r²SCAN gives HfZr2Fe9 (R-3m) a formation energy of -0.14 eV/atom.